{"formula": "Hg2CdMgTe4", "sg": "P3m1, No. 156", "xc": "HSE06", "heat of formation [eV/atom]": -0.5}
{"formula": "Bi2Na6SC4O16", "sg": "Fd-3, No. 203", "xc": "MACE-MPA-0 (machine-learned potential)", "heat of formation [eV/atom]": -1.7}